Calculated properties

α-cristobalite SiO2(101) with 4.9 single silanols per nm², band of the Si-O stretch of OH bonded to Hf and Si (one mode per cell) at the reacting site before the step O-HfCl3* + H → O-HfCl2* + HCl (earlier: HfCl4 binds at O-H and loses Cl as HCl), 1.6 nm² cell | rev-vdW-DF2 (remark: not checked against measurements; less sure, as it couples to atoms that were held) | infrared band strength per cell for out-of-plane polarisation 37 km/mol
ferroelectric orthorhombic HfO₂, (Mg(Hf) + Sc(Hf)) complex, lowest formation energy configuration for each q | r2SCAN (remark: the pair may not be bound; not checked against measurements) | Ω_rel for q = -3 with EF at the valence-band maximum 4.4 Å3 | relaxation volume of the defect with charge -3, electron chemical potential at the CBM -1.0 Å3 | dΔE_f/dε for (001) in-plane biaxial strain (positive in tension), q = -3, εF = 0 at the VBM -43 meV/% | slope of defect formation energy vs. tensile strain, uniaxial stress along [100], charge -3, Fermi level at the valence band edge 39 meV/%